{"compound": "wurtzite SnC", "space_group": "P63mc", "method": "PBE", "density [g/cm³]": 6.611, "mean distance to the nearest neighbour [Å]": 2.199, "lattice constant a [Å]": 3.591, "lattice constant c [Å]": 5.880, "mean distance from the Sn site to its 4 nearest neighbours [Å]": 2.201}
{"compound": "MnPd", "space_group": "R-3m", "method": "PBE", "remark": "not the ground state", "density [g/cm³]": 8.809, "mean distance to the nearest neighbour [Å]": 2.699, "lattice constant a [Å]": 2.871, "lattice constant c [Å]": 12.78, "mean distance from the Mn site to its 12 nearest neighbours [Å]": 2.785}
{"compound": "MgSiAs2", "space_group": "Pna21", "method": "PBEsol", "density [g/cm³]": 3.574, "mean distance to the nearest neighbour [Å]": 2.412, "lattice constant a [Å]": 6.838, "lattice constant b [Å]": 8.332, "lattice constant c [Å]": 6.597, "mean distance from the As site to its 2 nearest neighbours [Å]": 2.361}
{"compound": "CoAg", "space_group": "R-3m", "system": "antiferromagnetic order between adjacent (10-11) planes", "method": "PBEsol", "density [g/cm³]": 10.14, "mean distance to the nearest neighbour [Å]": 2.627}